Calculated properties

At the DFT-PBEsol level, Cs3NaMo2O8 (P-3m1) shows a bulk modulus of 26 GPa.

According to DFT-PBEsol, Al2In4AsP5 (P3m1, trigonal) has a bulk modulus of 70 GPa.